According to PBE0-D3(BJ)//ωB97X-D3(BJ), the encounter complex of PtCl2(CO)2 and N2H4 en route to the oxidative-addition product Pt(NH2)2Cl2(CO)2 in the gas phase (spin-zero state) (remark: not checked against measurements) has a 298 K enthalpy referenced to the isolated reactants of -28.2 kJ mol⁻¹.
At the r2SCAN-D4//ωB97X-D3(BJ) level, the product complex of the gas-phase ligand exchange Ti(CH3)2Cp2 + AlH3 → TiH(CH3)Cp2 + AlH2(CH3) (spin-zero state) (remark: not checked against measurements) shows a 298 K enthalpy referenced to the isolated reactants of -125.8 kJ mol⁻¹.
At the PW6B95-D3(BJ)//ωB97X-D3(BJ) level, the product complex of the gas-phase ligand exchange Al(CH3)2Cl + AlCl3 → Al(CH3)Cl2 + Al(CH3)Cl2 (spin-zero state) (remark: not checked against measurements) shows a 298 K enthalpy referenced to the isolated reactants of -150.1 kJ mol⁻¹.
At the PBE0-D3(BJ)//ωB97X-D3(BJ) level, the product complex of the gas-phase reaction MoOF4 + HOSiH2OSiH2OH → MoO(OSiH2OSiH2OH)F3 + HF (singlet; second reactant: a molecular model of a pair of neighbouring silanols; surface modeled: silica) (remark: not checked against measurements) shows a 298 K enthalpy referenced to the isolated reactants of -82.4 kJ mol⁻¹.
According to PBE0-D3(BJ)//ωB97X-D3(BJ), an intermediate of the gas-phase reaction Hf(CH3O)3Cp + Si(NH2)4 → Hf(CH3O)2(NH2)Cp + Si(NH2)3(OCH3) (singlet, with both the old and the new bonds; second reactant: a molecular model of an amino group; surface modeled: silicon nitride) (remark: not checked against measurements) has a 298 K enthalpy referenced to the isolated reactants of -53.3 kJ mol⁻¹.
According to r2SCAN-D4//ωB97X-D3(BJ), an intermediate complex in the ligand exchange Ta(CH3)3Cl2 + BH3 → TaH(CH3)2Cl2 + BH2CH3 in the gas phase (singlet, both breaking and forming bonds present) (remark: not checked against measurements) has a 298 K enthalpy referenced to the isolated reactants of -83.9 kJ mol⁻¹.
At the ωB97M-V//ωB97X-D3(BJ) level, the reactant complex of the gas-phase reaction SiCl3(CH2CH2CH3) + SiF(OH)(OSiH3)2 → SiCl2(CH2CH2CH3)(OSiF(OSiH3)2) + HCl (singlet; second reactant: a molecular model of a silanol beside a fluoride; surface modeled: silica) (remark: not checked against measurements) shows a 298 K enthalpy referenced to the isolated reactants of -26.3 kJ mol⁻¹.
According to ωB97M-V//ωB97X-D3(BJ), the product complex of the vapor-phase ligand redistribution Rh(CH2CHCH2)3 + BH3 → RhH(CH2CHCH2)2 + BH2CH2CHCH2 (spin-zero state) (remark: not checked against measurements) has a 298 K enthalpy referenced to the isolated reactants of -106.6 kJ mol⁻¹.
At the PW6B95-D3(BJ)//ωB97X-D3(BJ) level, the reactant complex of the gas-phase abstraction IrH(CO)4 + CH3 → Ir(CO)4 + CH4 (doublet) (remark: not checked against measurements; strong spin-orbit coupling is left out) shows a 298 K enthalpy referenced to the isolated reactants of -1.3 kJ mol⁻¹.
According to PW6B95-D3(BJ)//ωB97X-D3(BJ), the product complex that precedes separation into CH3NHCH2 and Si(OH)(OSiH3)3 in the vapor-phase HN(CH3)2 + Si(O)(OSiH3)3 reaction (doublet; second reactant: a molecular model of a non-bridging oxygen, which is an Si-O radical; surface modeled: silica) (remark: not checked against measurements) has a 298 K enthalpy referenced to the isolated reactants of -161.2 kJ mol⁻¹.
According to PW6B95-D3(BJ)//ωB97X-D3(BJ), the product complex of the vapor-phase ligand redistribution IrF6 + SiH2Cl2 → IrHF5 + SiHCl2F (multiplicity = 4) (remark: not checked against measurements; strong spin-orbit coupling is left out) has a 298 K enthalpy referenced to the isolated reactants of -162.4 kJ mol⁻¹.
According to PBE0-D3(BJ)//ωB97X-D3(BJ), the reactant complex of the gas-phase ligand exchange RhCl(CO)2 + AlH(CH3)2 → RhH(CO)2 + Al(CH3)2Cl (singlet) (remark: not checked against measurements) has a 298 K enthalpy referenced to the isolated reactants of -167.1 kJ mol⁻¹.
According to PW6B95-D3(BJ)//ωB97X-D3(BJ), the reactant complex of the gas-phase abstraction Ir(EtCp)(chd) + CH3 → Ir(cyclo[C(CHCH3)CHCHCHCH])(chd) + CH4 (doublet; chd: 1,3-cyclohexadiene) (remark: not checked against measurements) has a 298 K enthalpy referenced to the isolated reactants of -5.2 kJ mol⁻¹.
According to ωB97M-V//ωB97X-D3(BJ), the product complex of the gas-phase abstraction TiCpCl3 + CH3 → TiCpCl2 + CH3Cl (multiplicity = 2) (remark: not checked against measurements) has a 298 K enthalpy referenced to the isolated reactants of -68.4 kJ mol⁻¹.
According to r2SCAN-D4//ωB97X-D3(BJ), the product complex of the vapor-phase ligand redistribution WF6 + Al(C2H5)3 → W(C2H5)F5 + Al(C2H5)2F (spin-zero state) (remark: not checked against measurements) has a 298 K enthalpy referenced to the isolated reactants of -134.5 kJ mol⁻¹.
According to ωB97M-V//ωB97X-D3(BJ), the product complex of the gas-phase ligand exchange GaF3 + SiH2Cl2 → GaClF2 + SiH2ClF (singlet) (remark: not checked against measurements) has a 298 K enthalpy referenced to the isolated reactants of -131.6 kJ mol⁻¹.